hexagonal PbSi4O9 [P-6c2] was studied in r2SCAN, where its electron effective mass m* equals 0.95 m_e.

Within r2SCAN, rhombohedral Sc3In2Al2N7 [R3m] is found to have an E_f of -1.24 eV/atom.

tetragonal InGaAlN3 [I4mm] was studied in r2SCAN, where its atomic volume equals 10.9 A^3/atom.

Within r2SCAN+rVV10, W2V2STe7 [P3m1] is found to have an E_f of -0.31 eV/atom.

monoclinic BaSeP2O8 [C2/m] (-4.5% biaxial strain parallel to (001)) was studied in DD-r2SCANH, where its calculated energy gap equals 5.01 eV.

Within r2SCAN, CsRbAg6Te4 [C2/m] (+1.6% uniaxial strain along [001]) is found to have an atomic volume of 38.0 A^3/atom.

Within DD-RSH-CAM, tetragonal SrPbMo2O8 [I-4] (lattice fixed to that of CaPbMo2O8) is found to have a calculated direct gap Eg,dir of 5.269 eV.

Within HISS, tetragonal HfZrCo2Pt2Zn2 [P-4m2] (lattice fixed to that of HfZrCo2Ni2Zn2) is found to have an electronic density of states near the Fermi level (within about 0.2 eV) of 0.210 states/eV per atom, a spin polarisation in the vicinity of the Fermi level of 96.70 % and a largest single-site spin moment (m_max) of 1.588 Bohr magnetons.

Mg2SiGeP2As2 [C2] (C2 order with 67% unlike pairs) was studied in HSE06, where its a-axis length equals 8.235 angstrom, its b equals 10.64 angstrom, its c lattice constant equals 5.790 angstrom, its theoretical density equals 3.318 g/cm3 and its avg. NN distance rNN equals 2.364 angstrom.

Within PBEsol, orthorhombic Na2SiSe3 [Cmc2_1] (-1% biaxial strain parallel to (001)) is found to have an electron effective mass m* of 0.29 m_e.

Within r2SCAN, trigonal Cd5Hg3S8 [P3m1] (38% unlike-species pairs, P3m1 ordering) is found to have a theoretical density of 5.727 g/cm3, an avg. NN distance rNN of 2.554 angstrom, an a-axis length of 4.182 angstrom and a c lattice constant of 27.19 angstrom.

orthorhombic Ni2B [Immm] (at a pressure of 4 GPa) was studied in BLYP, where its electronic density of states near the Fermi level (within about 0.4 eV) equals 0.413 states/eV per atom.